First-principles data

ZrAuAl (Amm2) | r²SCAN+D3(BJ) | DOS near EF (about ±0.4 eV) 0.555 states/eV per atom
TiNi3Pt (Cm) | r2SCAN meta-GGA | DOS near EF (about ±0.4 eV) 1.200 states/eV per atom | maximum zone-centre vibrational frequency of the computational cell 242.2 cm⁻¹ | ΔH_mix relative to TiNi4 (I4/m) and TiPt4 (I4/m) -50.96 meV per atom
TiSe (P63/mmc) | PBEsol+SOC | DOS near EF (about ±0.4 eV) 0.606 states/eV per atom
Ta6CN5 (R32) | DFT-LDA | DOS near EF (about ±0.4 eV) 0.305 states/eV per atom
Pd9In2Sn (P-3m1) | HSE06 hybrid DFT | DOS near EF (about ±0.4 eV) 0.446 states/eV per atom | maximum zone-centre vibrational frequency of the computational cell 195.8 cm⁻¹ | ΔH_mix relative to Pd3Sn (Pm-3m) and Pd3In (Pm-3m) -1.068 meV per atom
La2NiZnB (P4/mmm) | r²SCAN+SOC | DOS near EF (about ±0.4 eV) 0.754 states/eV per atom
Pd3Hf (Pm-3m) | DFT (PBEsol) (remark: doubtful: the average over energy may be far from the value at the Fermi level itself, and can even change the other way) | DOS near EF (about ±0.4 eV) 0.470 states/eV per atom
Y4HfZrZn6 (C2/m) | DFT (PBEsol) | DOS near EF (about ±0.4 eV) 0.908 states/eV per atom | VRH shear modulus G 36.10 GPa | aggregate Young's modulus Y (VRH) 94.17 GPa | maximum zone-centre vibrational frequency of the computational cell 187.3 cm⁻¹ | ΔH_mix relative to Y2ZrZn3 (P-3m1) and Y2HfZn3 (P-3m1) -0.304 meV per atom | Poisson's ratio from the Hill-averaged bulk and shear moduli 0.304